Task: estimate the HSE06 result for the (001) surface of MoSi2 [Pnma] (16.7 Å film).
Answer: calculated band-gap energy 0.00 eV